Ga3Al3P5Sb (space group P3m1, #156), neutral Al antisite on the Ga site (site 2 of 3), 36 atoms per supercell | HSE06 | computed largest E_g near the Fermi energy: 0.490 eV | computed energy gap between occupied and unoccupied states: 0.490 eV